Crystal & Symmetry & Theory & Result & measured \\
\hline
Na$_2$Ti$_3$O$_7$ (disodium trititanate) & P2$_1$/m, No. 11 & hybrid DFT (HSE06) & theoretical least direct gap 4.86 eV & optical gap 3.7 eV (pristine, undoped, UV-vis diffuse reflectance) \\
BiI$_2$Br & Imm2, No. 44 & DFT (r2SCAN) & theoretical least direct gap 1.79 eV & - \\
CuAl$_2$SbTe$_2$ & I$\bar{4}$m2, No. 119 & hybrid DFT (HSE06) & theoretical least direct gap 1.46 eV & - \\
CsF$_5$ & I4/mmm, No. 139 & hybrid DFT (HSE06) & theoretical least direct gap 2.82 eV & - \\
Rb$_2$InBrCl$_2$ & P4/nmm, No. 129 & hybrid DFT (HSE06) & theoretical least direct gap 2.55 eV & - \\
KAlP$_2$O$_7$ & P2$_1$/c, No. 14 & hybrid DFT (HSE06) & theoretical least direct gap 7.49 eV & - \\
Rb$_2$Pb$_2$O$_3$ & I2$_1$3, No. 199 & hybrid DFT (HSE06) & theoretical least direct gap 2.57 eV; theoretical band gap with spin-orbit coupling 1.89 eV & - \\
CuAlTe2 & I-42d & hybrid DFT (HSE06) & theoretical least direct gap 2.26 eV; theoretical band gap with spin-orbit coupling 2.05 eV & band gap 2.06 eV \\
TlBaI3 & P4/nmm & hybrid DFT (HSE06) & theoretical least direct gap 3.63 eV & - \\
hydrogen chloride phase III & - & hybrid DFT (HSE06) & theoretical least direct gap 7.28 eV & - \\
KGe3TaO9 & P-6c2 & hybrid DFT (HSE06) & theoretical least direct gap 5.70 eV; theoretical band gap with spin-orbit coupling 5.56 eV & - \\
CsNb2HO5 & I41md & PBE0 & theoretical least direct gap 4.90 eV; density 4.65 g/cm³ & - \\